{"formula": "ordered Hf0.5Zr0.5O2", "sg": "Pc", "case": "H interstitial, an ordered alloy, in its lowest form at each charge", "xc": "r2SCAN", "remark": "not checked against measurements", "relaxation volume (charge state +1, electron reservoir at the VBM) [Å^3]": 1.7, "relaxation volume for q = +1, E_F at the CBM [Å^3]": 3.8, "∂E^f/∂ε_biax, (001) plane, tensile ε > 0, q = +1, E_F = VBM [meV/%]": -27, "rate of change of formation energy with axial tensile strain, stress applied along [100] only, charge +1, electron chemical potential at the valence band maximum [meV/%]": -33}
{"formula": "clean Cu(111)", "case": "reaction Ru(tmm)(CO)3 → Ru(tmm)(CO)2* + CO* (Ru(tmm)(CO)3 = tricarbonyl(trimethylenemethane)ruthenium) at a full inhibitor layer of hexanethiol (bound by HexSH → C6H13S* + ½ H2; 6.1 per nm²), less one molecule per cell,, 1.48 nm² cell", "xc": "r²SCAN+rVV10", "remark": "not checked against measurements; an unconfirmed saddle; the inhibitors move aside, over an unknown barrier", "apparent activation energy relative to the separated reactants [eV]": 1.99, "reaction barrier from the adsorbed state [eV]": 2.56, "shift of the transition-state energy by the inhibitor, inhibited less uninhibited surface, each at its best site [eV]": 2.75}
{"formula": "the reaction C2H4* + O* → CH2CH* + OH* on Rh(211)", "xc": "RPBE//rev-vdW-DF2", "remark": "not checked against measurements", "Δ_rE for separately adsorbed species [eV]": -0.10}
{"formula": "the gas-phase dissociative electron attachment e⁻ + NbO(NH2)2 → Nb(NH2)2⁻ + O", "xc": "B2GP-PLYP-D3(BJ)//ωB97X-D3(BJ)", "remark": "not checked against measurements; spin-contaminated", "minimum energy thermochemically required for the reaction at 0 K [eV]": 7.68}
{"formula": "gaseous Cu(nacnac)(PH3)", "case": "name: (N,N'-dimethyl-2,4-pentanediiminato)(phosphine)copper", "xc": "ωB97M-V without VV10//ωB97X-D3(BJ)", "μ [D]": 2.31}
{"formula": "polar o-HfO2 with 6.25% of the cations replaced by Si", "case": "(001) film at -3% biaxial strain, one quasi-random Hf30Si2O64 cell, single domain, axis 1 the long one and 3 along the polarization as counted from fluorite", "xc": "PBEsol", "remark": "not checked against measurements", "elastic stiffness constant C11 [GPa]": 456, "elastic stiffness constant C22 [GPa]": 374, "elastic stiffness constant C33 [GPa]": 372, "elastic stiffness constant C23 [GPa]": 160, "elastic stiffness constant C13 [GPa]": 140, "elastic stiffness constant C12 [GPa]": 206}
{"formula": "AlMe2Cl adsorbed on bare Ge(100), with buckled dimers (p(2×2))", "case": "coverage 0.78 per nm², intact", "xc": "RPA+rSE@PBEsol//r²SCAN+rVV10", "remark": "not checked against measurements; counts from the monomer, though the vapour can be largely dimers; at best metastable, as a reacted form is lower in r2SCAN+rVV10", "energy of adsorption, negative when adsorption is favorable [eV]": -1.47}
{"formula": "a-InGaZnO4 (cooling rate 270 K/ps)", "case": "In atom (neighbours O at 1.98, 2.06, 2.10 and 2.12 Å; nearest metal Ga at 2.95 Å; 2.35 Å from the defect) at an O vacancy (charge +2; the missing O was bonded to 1 In, 1 Ga and 1 Zn; nearest metals Zn at 2.0 Å, In at 2.3 Å, Ga at 2.5 Å, Zn at 3.1 Å and In at 3.3 Å)", "xc": "LAK on r²SCAN geometries", "remark": "such values missed their lab check, which had only other elements; a learned potential made the glass", "QCC C_Q for In-115 [MHz]": -399, "η (EFG)": 0.47}